Q: What does r2SCAN+rVV10 give for the reaction Hf(NMe2)4 → Hf(NMe2)3* + NMe2* (Hf(NMe2)4 = tetrakis(dimethylamido)hafnium) on clean W(110) (1.13 nm² cell)?
A: The Hf-N distance at the transition state (a bond that the reaction breaks) is 2.85 Å and the lower bound on the transition state's imaginary frequency is 31 cm-1.